Computed values

We ran r²SCAN+U on Tl2CoPdF6 [P4/mmm] and found that its magnetization M is 0.00 Bohr magnetons per atom.

When MgIn3 [No. 221] is calculated with DFT (PBE), the magnetization M is 0.00 Bohr magnetons per atom.

We ran r²SCAN+U on RbRa3Co4O12 [No. 25] (remark: the magnetic order is undecided) and found that its magnetization M is 0.01 Bohr magnetons per atom.

We ran r²SCAN+U on CaFeO2Cl [No. 63] and found that its magnetization M is 0.00 Bohr magnetons per atom.

We ran r²SCAN+rVV10 on ZrCuSiAs [No. 129] and found that its magnetization M is 0.00 Bohr magnetons per atom.

When SrGaSn [No. 194] is calculated with r²SCAN+rVV10, the magnetization M is 0.00 Bohr magnetons per atom.

We ran DFT (r2SCAN) on FeGe4P4 [No. 1] and found that its magnetization M is 0.00 Bohr magnetons per atom.

We ran DFT (r2SCAN) on ordered ZnSnSb0.5P1.5 [No. 160] and found that its magnetization M is 0.00 Bohr magnetons per atom.

When Mn5NiGa3 [C2/m] is calculated with DFT (r2SCAN), the magnetization M is 1.63 Bohr magnetons per atom.

When Hf(SeO3)2 [P21/c] is calculated with DFT (PBE), the magnetization M is 0.00 Bohr magnetons per atom.

We ran DFT (r2SCAN) on FeGa3O6 [Pm] and found that its magnetization M is 0.00 Bohr magnetons per atom.

We ran DFT (PBEsol) on Cs3Bi2 [P63mc] and found that its magnetization M is 0.00 Bohr magnetons per atom.

We ran r²SCAN+rVV10 on W2Se3S [R3m] and found that its magnetization M is 0.00 Bohr magnetons per atom.

When NiCrF6 [No. 225] is calculated with DFT (r2SCAN), the magnetization M is 0.50 Bohr magnetons per atom.

When MgMn3Te4 [Pmma] is calculated with r²SCAN+rVV10, the magnetization M is 0.00 Bohr magnetons per atom.

When Na2MgSnSe4 [No. 31] is calculated with r²SCAN+rVV10, the magnetization M is 0.00 Bohr magnetons per atom.

When Tl2MnCr2O6 [Pnma] is calculated with r²SCAN+rVV10, the magnetization M is 0.00 Bohr magnetons per atom.

When CsFeO2 [No. 62] is calculated with r²SCAN+U+rVV10, the magnetization M is 0.00 Bohr magnetons per atom.

When MnMoCl4 [No. 89] is calculated with r²SCAN+U, the magnetization M is 0.00 Bohr magnetons per atom.

When MnCr5O16 [No. 14] is calculated with r²SCAN+U (remark: the magnetic order is undecided), the magnetization M is 0.05 Bohr magnetons per atom.

When K2Mg3SiP4 [No. 21] is calculated with DFT (r2SCAN), the magnetization M is 0.00 Bohr magnetons per atom.

When ScBC5 [No. 26] is calculated with DFT (PBE), the magnetization M is 0.00 Bohr magnetons per atom.

When LiNdO2 [No. 119] is calculated with DFT (r2SCAN) (remark: 4f moments left out), the magnetization M is 0.00 Bohr magnetons per atom.

When rubidium fluoroborate [No. 160] is calculated with DFT (r2SCAN), the magnetization M is 0.00 Bohr magnetons per atom.